Computed values

The neutral point defect V_{Ge} in rhombohedral ordered RuGe0.25Si0.75 (R3) (32-atom cell, from the pure elements) was studied in PBE, where its formation enthalpy equals 2.2 eV. The neutral point defect H_{i} in rhombohedral ordered GaP0.5Sb0.5 (R3m) (28-atom cell, from the pure elements) was studied in LDA (remark: doubtful: it includes the strain energy of another functional's geometry), where its formation enthalpy equals 0.7 eV. Within PBE, the neutral point defect V_{N} (site 4 of 4) in trigonal trigermanium tetranitride (P31c) (28-atom cell, N-rich) is found to have a formation enthalpy of 2.5 eV. The neutral point defect V_{N} (site 4 of 8) in monoclinic ordered Si0.5Ge2.5N4 (Pm) (28-atom cell, from the pure elements) was studied in MACE-MPA-0+D3(BJ) (machine-learned potential), where its formation enthalpy equals 2.3 eV. Within PBE, the neutral point defect V_{Ge} (site 1 of 2) in tetragonal germanium (P43212) (24-atom cell, from the pure elements) is found to have a formation enthalpy of 1.9 eV. Within PBEsol, the neutral point defect V_{Zr} in tetragonal ZrCo2Si2 (I4/mmm) (25-atom cell, from the pure elements) is found to have a formation enthalpy of 4.6 eV. The neutral point defect V_{Zn} (site 3 of 3) in 6H-zinc monosulfide (36-atom cell, Zn-rich) was studied in SevenNet-0 (machine-learned potential), where its formation enthalpy equals 3.4 eV. A neutral C-on-Si antisite in Si4Ge3C (P-43m) (32-atom cell, from the pure elements) was studied in PW91 (remark: doubtful: it includes the strain energy of another functional's geometry), where its formation enthalpy equals 2.4 eV. Within PBEsol, a neutral Si vacancy (next to 1 Co, 3 Ni and 5 Ti) in Ti2CoNiSi2 (Pmn21) (24-atom cell, from the pure elements) (remark: doubtful: it includes the strain energy of another functional's geometry) is found to have a formation enthalpy of 4.0 eV. The neutral point defect O_{i} in trigonal Sn2SiGe3 (P3m1) (24-atom cell, from the pure elements) was studied in r2SCAN (remark: doubtful: it includes the strain energy of another functional's geometry), where its formation enthalpy equals -2.1 eV. Within rSCAN, the neutral point defect V_{Ag} (next to 7 Ag and 3 Se) in monoclinic Ag3KSe2 (C2/m) (36-atom cell, from the pure elements) (remark: doubtful: it includes the strain energy of another functional's geometry) is found to have a formation enthalpy of 0.7 eV. Within PBE, a neutral Sb-on-P antisite in Al2PSb (P-4m2) (32-atom cell, from the pure elements) is found to have a formation enthalpy of 0.8 eV. Within PBEsol, the neutral point defect V_{N} in a sheet of aluminium nitride (32-atom cell, N-rich) is found to have a formation enthalpy of 4.9 eV. Within r2SCAN, the neutral point defect V_{Si} in rhombohedral ordered Ge0.875Si0.125 (R3) (32-atom cell, Ge-rich) (remark: doubtful: it includes the strain energy of another functional's geometry) is found to have a formation enthalpy of 2.6 eV. Within PBE, the neutral point defect Li_{i} in monoclinic SnZrS2Se2 (Pm) (24-atom cell, from the pure elements) (remark: doubtful: it includes the strain energy of another functional's geometry) is found to have a formation enthalpy of -2.3 eV. A neutral Al-on-Ga antisite in Mo6GaAl (Pm-3) (32-atom cell, from the pure elements) was studied in PBE (remark: doubtful: it includes the strain energy of another functional's geometry), where its formation enthalpy equals -0.3 eV. The neutral point defect O_{i} in cubic PtBaP (P213) (24-atom cell, from the pure elements) was studied in PW91 (remark: doubtful: it includes the strain energy of another functional's geometry), where its formation enthalpy equals -2.5 eV. The neutral point defect V_{Te} in NaCl-type indium(II) telluride (32-atom cell, Te-rich) was studied in PBEsol, where its formation enthalpy equals 1.5 eV. Within PBEsol, the neutral point defect V_{Sb} in rhombohedral W3Ti3Sb2 (R32) (32-atom cell, from the pure elements) is found to have a formation enthalpy of 4.6 eV. The neutral point defect Li_{i} in hexagonal Ag3Li (P63/mmc) (under +3% of biaxial strain in the (0001) plane, 24-atom cell, Ag-rich) was studied in PET-OMat-S (machine-learned potential), where its formation enthalpy equals 1.6 eV. Within PBE, the neutral point defect V_{O} (site 6 of 8) in monoclinic ordered Hf0.25Ti0.75O2 (Pm) (24-atom cell, from the pure elements) (remark: doubtful: it includes the strain energy of another functional's geometry) is found to have a formation enthalpy of 6.0 eV. A neutral Si vacancy (site 3 of 3) in Ge5Si3 (P3m1) (32-atom cell, Ge-rich) was studied in RPBE (remark: doubtful: it includes the strain energy of another functional's geometry), where its formation enthalpy equals 1.9 eV. Within SevenNet-0 (machine-learned potential), the neutral point defect V_{O} (site 6 of 6) in orthorhombic ordered Hf0.75Zr0.25O2 (Pmm2) (24-atom cell, from the pure elements) is found to have a formation enthalpy of 6.3 eV. Within r2SCAN, the neutral point defect V_{H} (site 2 of 3) in monoclinic LiCsH4SO5 (Cm) (24-atom cell, from the pure elements) (remark: doubtful: it includes the strain energy of another functional's geometry) is found to have a formation enthalpy of 2.8 eV.